Formula & Symmetry & Theory & Volume [Å³/atom] \\
\hline
Ca2HfO4 & Pbam & PET-OMat-S (machine-learned potential) & 13 \\